When S at the Σ3 (112)[1-10] CTB in BCC Mo (on Mo sites, solute coverage 2.74 atoms/nm²) is calculated with r2SCAN + Landauer transport (remark: this method missed its lab check on pure metals' clean boundaries; may not be converged), the Δγ_GB (specific resistance change from the clean GB) is 0.245 fΩ m², the specific resistance (resistance × area) is 0.905 fΩ m², the mean electron reflection probability is 52.0 % and the Landauer–Büttiker conductance per unit area is 0.5750 ×10¹⁵ S/m².